Formula  System  Theory  Remark  Calculated median gap at Γ with tail states [eV]
La2Si2O7 in the amorphous state  over 5 supercells of 110 atoms each  r²SCAN+rVV10  a learned potential made the glass  4.51